First-principles data

According to PBEsol, gold incorporated on the chromium sublattice in rock-salt CrN (space group Fm-3m, No. 225) (1 of 16 replaced) (remark: not the ground state) has a substitution energy E_sub of 6.27 eV.
According to r2SCAN+SOC, tin incorporated on the silicon sublattice in cubic V6RhSi (space group Pm-3, No. 200) (1 of 4 replaced) has a substitution energy E_sub of 1.72 eV.
According to PBEsol, silicon incorporated on the antimony sublattice in orthorhombic La5Ni2Sb (space group Fmmm, No. 69) (1 of 4 replaced) has a substitution energy E_sub of 0.89 eV.
At the HSE06 level, selenium incorporated on the oxygen sublattice (site 3 of 3) in monoclinic Na3InP2O8 (space group C2/m, No. 12) (1 of 24 replaced) shows a substitution energy E_sub of 4.04 eV.
According to LDA, bismuth incorporated on the strontium sublattice (6-fold site) in tetragonal Sr3SiO5 (space group P4/ncc, No. 130) (1 of 12 replaced) (remark: doubtful: it includes the strain energy of another functional's geometry) has a substitution energy E_sub of 5.94 eV.
At the PBEsol level, Se substituting for P (next to 3 Hf and 3 Zr) in HfZr3Sb2P2 (space group P3m1) (1 in 8) shows a substitution energy E_sub of 0.66 eV.
According to PBEsol, calcium incorporated on the strontium sublattice in orthorhombic Sr2Pd3GaGe4 (space group C222, No. 21) (1 of 6 replaced) has a substitution energy E_sub of 0.12 eV.
According to HSE06, phosphorus incorporated on the nitrogen sublattice (site 1 of 3) in triclinic NaC4N3 (space group P-1, No. 2) (1 of 18 replaced) has a substitution energy E_sub of 1.66 eV.
At the rVV10 level, germanium incorporated on the selenium sublattice (site 1 of 4) in 4Ha-TaSe2 (1 of 24 replaced) shows a substitution energy E_sub of 2.42 eV.
At the SevenNet-l3i5 (machine-learned potential) level, thallium incorporated on the cadmium sublattice in a sheet of CdBr2 (1 of 12 replaced) shows a substitution energy E_sub of 0.86 eV.
At the r²SCAN level, fluorine incorporated on the boron sublattice in B27-TiB (1 of 16 replaced) shows a substitution energy E_sub of -0.47 eV.
According to r²SCAN, mercury incorporated on the boron sublattice (next to 2 As and 2 Sb) in orthorhombic B5P2As2Sb (space group Imm2, No. 44) (1 of 25 replaced) has a substitution energy E_sub of 3.62 eV.
According to r²SCAN, antimony incorporated on the tellurium sublattice in monoclinic Hg3Se2Te (space group Cc, No. 9) (1 of 6 replaced) has a substitution energy E_sub of 1.06 eV.
At the HSE06 level, germanium incorporated on the ruthenium sublattice in tetragonal Ru2Al3 (space group I4/mmm, No. 139) (1 of 10 replaced) shows a substitution energy E_sub of 3.07 eV.
At the PET-OMat-S (machine-learned potential) level, gallium incorporated on the germanium sublattice (site 2 of 3) in trigonal Ge3Zr2TiO9 (space group P3, No. 143) (1 of 9 replaced) shows a substitution energy E_sub of 0.55 eV.
At the HSE06 level, silver incorporated on the zirconium sublattice in rock-salt ZrC (space group Fm-3m, No. 225) (1 of 16 replaced) (remark: doubtful: it includes the strain energy of another functional's geometry) shows a substitution energy E_sub of 7.83 eV.